{"formula": "ZnWO4", "sg": "P2/c", "case": "(001) surface, 5.0 Å film", "xc": "GGA-PBEsol", "remark": "doubtful: it includes the strain energy of another functional's geometry", "surface energy [J/m^2]": 0.8}